We ran r²SCAN+D3(BJ) on a neutral vacant tantalum site in trigonal TaSn$_{2}$S$_{2}$Se$_{4}$ (P3m1, #156) (supercell size: 36 atoms) and found that its mean outward relaxation of the nearest neighbours around the defect is 0.046 Å and its largest displacement of a host atom is 0.142 Å.
When a neutral gallium-on-chromium antisite defect (site 1 of 2) in hexagonal Cr$_{4}$AuGaC$_{2}$ (P$\bar{6}$m2, #187) (supercell size: 32 atoms) is calculated with r2SCAN (remark: doubtful: the cells may be in different spin or electronic states, so their differences needn't come from the stated change), the mean outward relaxation of the nearest neighbours around the defect is 0.036 Å and the largest displacement of a host atom is 0.142 Å.